Calculated properties

With DFT-HSE06, we obtain for ZnZrSe2S in P-3m1 a theoretical E$_{gap}$ of 1.30 eV.
With DFT-r2SCAN, we obtain for a (010) slab of thortveitite-type O$_7$V$_2$Zn$_2$ a surface energy of 0.66 J/m2.
With DFT-r2SCAN, we obtain for 2H-SiC in P63mc a conduction-band density of states effective mass of 0.58 m_e, a DOS effective mass m$_d$* for holes of 1.98 m_e, a minimum directional electron effective mass of 0.26 m_e, an effective electron mass m$_n$* in the direction of largest mass of 0.43 m_e, an energy separation between the CBM and the opposite-spin conduction band edge of 0.00 eV and a closest approach in energy of the top valence band to the next lower band around the VBM of 0.00 eV. Measurements on SiC (phase not stated) find an electron mass of 0.6 m_e (mean value).
With DFT-r2SCAN, we obtain for B$_2$Hf$_2$In in P-6m2, #187 a net spin moment of 0.00 μB per atom.
Calculations on Ca$_7$Co$_4$N$_{12}$Na$_5$ in Pm, #6 with DFT-PBEsol yield a rigidity modulus of 35 GPa and an elastic modulus (E) of 89 GPa.
With DFT-r2SCAN, we obtain for a (101) slab of CoNNi in P4/mmm, #123 a surface energy of 1.51 J/m2.
With DFT-r2SCAN, we obtain for Hf$_2$N$_4$NbRb in P6$_3$mc, #186 a bulk modulus B of 163 GPa.
Calculations on a (111) slab of AsNiZn in F-43m, #216 (no spin) with DFT-r2SCAN yield a surface energy of 0.99 J/m2.
Calculations on FeO$_4$Ta in I4$_1$md, #109 with r²SCANh yield an enthalpy of formation of -2.57 eV atom⁻¹.
With DFT-r2SCAN, we obtain for PbZn31S32 in P-43m a rigidity modulus of 29 GPa and an elastic modulus (E) of 78 GPa.
Calculations on RbSbTe$_2$ in R-3m, #166 with r²SCAN+rVV10 yield a bulk modulus B of 30 GPa.
Calculations on LiTaO2 in R3m with DFT-r2SCAN yield a cell volume per atom of 9.9 Å^3/atom.